## tetragonal Al₂MgSiN₄ [I4̄2m], neutral nitrogen-site vacancy (V(N)), N-rich
DFT (r2SCAN) results
ΔEf: 5.99 eV

## Ca4Ta2O9 [P-3c1], neutral Ta vacancy, Ta-rich
DFT (r2SCAN) results
ΔEf: 16.13 eV

## Gd2Zn(SO4)2(TeO3)2 [P-1], neutral Zn vacancy, Zn-rich
DFT (r2SCAN) results
ΔEf: 6.70 eV

## tetragonal Nb₅Ba₂O₉ [P4/mmm], neutral oxygen-site vacancy (V(O)), 2h site at (0.5, 0.5, 0.16), O-rich conditions
DFT (r2SCAN) results
ΔEf: 6.43 eV

## tetragonal Ti₇ZrBa₈O₂₄ [I4mm], neutral barium-site vacancy (V(Ba)), Wyckoff position 8c at (0.25, 0.25, 0.25), Ba-rich limit
DFT (r2SCAN) results
ΔEf: 9.14 eV

## C16H12Ag2N8 [P-1], neutral C vacancy, site 2i at 0.43 0.39 0.61, C-rich
r2SCAN+rVV10 results
ΔEf: 0.25 eV

## 2H-SnS2 [P-3m1], neutral S vacancy, S-rich
r2SCAN+rVV10 results
ΔEf: 2.24 eV

## monoclinic TaLaO₄, neutral oxygen-site vacancy (V(O)), Wyckoff 4e, x = 0.16, y = -0.01, z = 0.14, oxygen-rich growth conditions
DFT (r2SCAN) results
ΔEf: 6.46 eV

## tetragonal SnEuP [P4/nmm], neutral europium-site vacancy (V(Eu)), Eu-rich
r2SCAN+rVV10 results
ΔEf: 4.51 eV

## stannite-type ZnCu₂GeS₄, neutral sulfur-site vacancy (V(S)), S-rich
DFT (r2SCAN) results
ΔEf: 2.38 eV

## orthorhombic AuPdRhHf [Pmmm], neutral rhodium-site vacancy (V(Rh)), Rh-rich
DFT (r2SCAN) results
ΔEf: 2.67 eV

## cubic ZnCu₆O₈ [Fm3̄m], neutral copper-site vacancy (V(Cu)), Cu-rich
DFT (r2SCAN) results
ΔEf: 2.82 eV

## trigonal Mg₂BaP₂ [P3̄m1], neutral phosphorus-site vacancy (V(P)), P-rich
r2SCAN+rVV10 results
ΔEf: 3.93 eV

## alpha-Bi₂Rh, neutral rhodium-site vacancy (V(Rh)), Rh-rich
DFT (r2SCAN) results
ΔEf: 1.71 eV

## tetragonal ZnAg₂SiO₄ [I4̄], neutral oxygen-site vacancy (V(O)), O-rich
DFT (r2SCAN) results
ΔEf: 3.80 eV

## double perovskite TaHoEu₂O₆, neutral europium-site vacancy (V(Eu)), Eu-rich
DFT (r2SCAN) results
ΔEf: 2.14 eV

## tetragonal Cr₃Ba₂As₂O₂ [I4/mmm], neutral arsenic-site vacancy (V(As)), As-rich
DFT (r2SCAN) results
ΔEf: 2.94 eV

## monoclinic Nb₃LiO₈ [P2₁/c], neutral niobium-site vacancy (V(Nb)), Wyckoff 4e, x = 0.25, y = 0.75, z = 0.43, niobium-rich growth conditions
DFT (r2SCAN) results
ΔEf: 13.41 eV

## hexagonal InHo₂ [P6₃/mmc], neutral indium-site vacancy (V(In)), In-rich
DFT (r2SCAN) results
ΔEf: 2.80 eV

## monoclinic Bi₂Ba₂O₅ [P2₁/c], neutral bismuth-site vacancy (V(Bi)), Bi-rich
DFT (r2SCAN) results
ΔEf: 4.63 eV

## wolframite-type TaGaO₄ [P2/c], neutral gallium-site vacancy (V(Ga)), Ga-rich
DFT (r2SCAN) results
ΔEf: 9.67 eV

## orthorhombic CdAg₂SiS₄ [Pmn2₁], neutral sulfur-site vacancy (V(S)), 2a site (0, 0.68, 0.31), S-rich conditions
DFT (r2SCAN) results
ΔEf: 2.30 eV

## Na2ZnS2 [Ibam], neutral Na vacancy, Na-rich
DFT (r2SCAN) results
ΔEf: 3.23 eV

## cubic Rh₃Cr [Pm3̄m], neutral chromium-site vacancy (V(Cr)), Cr-rich
DFT (r2SCAN) results
ΔEf: 2.35 eV

## Mg2PtSi [P63/mmc], neutral Mg vacancy, Mg-rich
DFT (r2SCAN) results
ΔEf: -0.56 eV

## monoclinic YSeO₄F [C2/m], neutral oxygen-site vacancy (V(O)), Wyckoff position 4i (0.24, 0, 0.48), O-rich limit
DFT (r2SCAN) results
ΔEf: 0.81 eV

## CaGa4O7 [C2/c], neutral O vacancy, site 8f at 0.11 0.25 0.64, O-rich
DFT (r2SCAN) results
ΔEf: 4.11 eV

## rhombohedral AlZnPS [R3m], neutral aluminum-site vacancy (V(Al)), Al-rich
DFT (r2SCAN) results
ΔEf: 5.43 eV

## cubic Ni₂TiMg₃ [Fd3̄m], neutral magnesium-site vacancy (V(Mg)), Mg-rich
DFT (r2SCAN) results
ΔEf: 2.01 eV

## γ-Ca₂SiO₄, neutral silicon-site vacancy (V(Si)), Si-rich
DFT (r2SCAN) results
ΔEf: 13.38 eV

## orthorhombic RuCo [Pmma], neutral ruthenium-site vacancy (V(Ru)), Ru-rich
DFT (r2SCAN) results
ΔEf: 1.99 eV

## tetragonal Al₂SiS [I4̄2d], neutral aluminum-site vacancy (V(Al)), Al-rich
DFT (r2SCAN) results
ΔEf: 2.35 eV